Formula & Symmetry & System & Method & Remark & Result \\
\hline
monoclinic HfO2 & P21/c & In on Hf's site next to Y on Hf's site, charge -1, spin 1/2, about C1 symmetry, nucleus: O with 2 Hf at 2.10 to 2.13 Å and 1 In at 2.50 Å, with the most spin & DD-PBE0 on HSE06 geometries & this charge is never the stable one & isotropic hyperfine parameter a for ¹⁷O -40.8 MHz; anisotropic part b of the ¹⁷O hyperfine interaction (A∥ = a$_{iso}$ + 2b) -118 MHz; ¹⁷O quadrupolar coupling constant C$_Q$ -14.1 MHz; Voronoi spin population of the atom 0.779 electrons \\
α-Al$_2$O$_3$ & - & interstitial silver, charge +2, spin 1/2, about Ci symmetry, nucleus: O with 4 Al at 1.92 to 2.10 Å and 1 Ag at 2.07 Å, 2.07 Å from the atom with the most spin, mean of 4 alike & PBEsol on HSE06 geometries & - & isotropic hyperfine parameter a for ¹⁷O -31.4 MHz; anisotropic part b of the ¹⁷O hyperfine interaction (A∥ = a$_{iso}$ + 2b) -23.1 MHz; Voronoi spin population of the atom 0.135 electrons \\